* wurtzite GaN (P63mc), B on Ga's site next to In on Ga's site, charge +1, spin 1/2, about C1 symmetry, nucleus: Ga with 4 N at 1.93 to 1.95 Å, 1.93 Å from the atom with the most spin, the higher in isotropic coupling's size of 2 such: r2SCAN on HSE06 geometries (remark: the isotropic part lacks core polarization; in a test radical the isotropic part was over 25% off the all-electron value) Fermi contact term for ⁶⁹Ga -101 MHz, ⁶⁹Ga anisotropic hyperfine parameter b (A∥ = a + 2b) -0.46 MHz